Simulation summary

We ran r2SCAN ΔSCF on r2SCAN+rVV10 geometries on an O atom (in CO; bonded to C, and to Mo of the surface) of reacted COS (split into CO (on Mo) and S (on Mo)) on clean Mo(110) surface (θ = 0.89 nm⁻²) (remark: its lab check passed, but had no case like this; other products may be lower) and found that its E_B(O 1s) (E_F = 0, calibrated to one experimental line) is 530.94 eV.
When a surface O atom (bonded to H and Si, and to Hf of the adsorbate; 0.1 Å below the adsorbate-free surface's top heavy atom) beside the adsorbed product of the step La-O-H* + HfCl4 → La-O-HfCl3* + HCl (earlier: LaCp3 binds at O-H and loses Cp as CpH, then H2O replaces the grafted group's Cp with OH, releasing CpH (twice)) on α-cristobalite SiO2(101) with 4.9 Q³ silanols/nm² (θ = 0.61 nm⁻²) is calculated with HSE06 ΔSCF on r2SCAN+rVV10 geometries (remark: its lab check passed, but had no case like this; the product may have lower forms), the O 1s BE (vs. E_vac of the adsorbate-free surface, one-point calibration to experiment) is 539.44 eV and the O 1s CLS relative to the substrate component is 1.49 eV.
When an O atom (in CH3O2S; bonded to S, and to Ru of the surface; one of 2 alike) of reacted MeSO3H (split into CH3O2S (on Ru) and OH (on Ru)) on bare Ru(0001) (coverage 0.99 per nm²) is calculated with PBEsol ΔSCF on r2SCAN+rVV10 geometries (remark: its lab check passed, but had no case like this; other products may be lower), the E_B(O 1s) (E_F = 0, calibrated to one experimental line) is 531.05 eV.
When an O atom (bonded to Mo) of intact adsorbed MoO2Cl2 on hydroxylated wurtzite ZnO(0001) with a bridging OH density of 5.6 × 10¹⁴ cm⁻² (θ = 0.92 nm⁻²) is calculated with HSE06 ΔSCF on r2SCAN+rVV10 geometries (remark: its lab check passed, but had no case like this; the slab has an unscreened polarization field; partly dissociated, with a bond stretched by over 18%; the slab's own field lowers the top's lines by roughly 0.2 eV against the substrate's; a bond of the surface opens; less sure, as electrons probably drifted into a level that the hole pulls down), the O 1s BE (vs. E_vac of the adsorbate-free surface, one-point calibration to experiment) is 534.33 eV and the O 1s CLS relative to the substrate component is 1.22 eV.
We ran PBEsol ΔSCF on r2SCAN+rVV10 geometries on a surface O atom (bonded to 3 Hf; 1.3 Å below the surface's top heavy atom; one of 3 alike) of hydroxylated (-111) surface of monoclinic HfO2 with 2.3 terminal and 2.3 bridging OH groups per nm² (remark: its lab check passed, but had no case like this) and found that its O 1s core ionization energy (vacuum-level reference, calibrated using one measured peak) is 534.90 eV and its O 1s CLS relative to the substrate component is -0.45 eV.
We ran PBEsol ΔSCF on r2SCAN+rVV10 geometries on a surface O atom (bonded to H, Ga and In; donating an H bond to O; 0.3 Å below the adsorbate-free surface's top heavy atom) beside reacted HBr (split into Br (on Zn) and H (on O)) on bare amorphous InGaZnO4 (coverage 0.86 per nm²) (remark: its lab check passed, but had no case like this; one small patch, and a learned potential made the glass; other products may be lower) and found that its O 1s BE (vs. E_vac of the adsorbate-free surface, one-point calibration to experiment) is 538.23 eV and its O 1s CLS relative to the substrate component is 2.15 eV.
We ran RPBE ΔSCF on r2SCAN+rVV10 geometries on an O atom (bonded to C, and to 3 W of the surface) of intact adsorbed acetone on clean W(110) surface (θ = 0.88 nm⁻²) (remark: its lab check passed, but had no case like this) and found that its E_B(O 1s) (E_F = 0, calibrated to one experimental line) is 531.87 eV.
When an O atom (in CO; bonded to C) of reacted COS (split into CO (on Rh) and S (on Rh)) on clean Rh(111) surface (θ = 1.01 nm⁻²) is calculated with r2SCAN ΔSCF on r2SCAN+rVV10 geometries (remark: its lab check passed, but had no case like this; other products may be lower), the E_B(O 1s) (E_F = 0, calibrated to one experimental line) is 530.31 eV.